CoN in F-43m, no. 216
functional: r²SCAN+rVV10
magnetic moment: 0.00 μB per atom